formula  space group  functional  result
La$_{2}$CoPd  Amm2  r²SCAN  average La Bader charge 1.19 e; average Co Bader charge -1.05 e; average Pd Bader charge -1.33 e
MnMo$_{2}$S$_{4}$  C2/m  r²SCAN  average Mn Bader charge 1.26 e; average Mo Bader charge 1.25 e; average S Bader charge -0.94 e
C$_{14}$H$_{6}$S$_{4}$  C2/c  r²SCAN+rVV10  average C Bader charge -0.10 e; average H Bader charge 0.09 e; average S Bader charge 0.23 e
Li$_{10}$Zn$_{3}$Ge$_{4}$O$_{16}$  P1  r²SCAN  average Li Bader charge 0.89 e; average Zn Bader charge 1.30 e; average Ge Bader charge 2.43 e; average O Bader charge -1.41 e
Ba$_{8}$InGe$_{2}$  C2/m  r²SCAN  average Ba Bader charge 0.85 e; average In Bader charge -2.37 e; average Ge Bader charge -2.22 e
La$_{2}$O$_{2}$Te  P6$_{3}$/mmc  r²SCAN  average La Bader charge 1.99 e; average O Bader charge -1.38 e; average Te Bader charge -1.22 e
YRh2Sn4  Pnma  r²SCAN  average Y Bader charge 1.62 e; average Rh Bader charge -1.10 e; average Sn Bader charge 0.14 e
Ca$_{2}$Pd$_{3}$PtGa$_{4}$  P-4m2  r²SCAN  average Ca Bader charge 1.44 e; average Pd Bader charge -0.95 e; average Pt Bader charge -1.07 e; average Ga Bader charge 0.26 e
MgRuPdSn  F-43m  r²SCAN  average Mg Bader charge 1.61 e; average Ru Bader charge -1.05 e; average Pd Bader charge -0.96 e; average Sn Bader charge 0.41 e
Mn$_{6}$AlGe  P4/mmm  r²SCAN  average Mn Bader charge 0.01 e; average Al Bader charge 0.71 e; average Ge Bader charge -0.79 e
Y$_{2}$ZrFe$_{9}$  R-3m  r²SCAN  average Y Bader charge 1.42 e; average Zr Bader charge 1.53 e; average Fe Bader charge -0.49 e
Cs$_{2}$PtTe$_{2}$  Immm  r²SCAN+rVV10  average Cs Bader charge 0.74 e; average Pt Bader charge -0.51 e; average Te Bader charge -0.49 e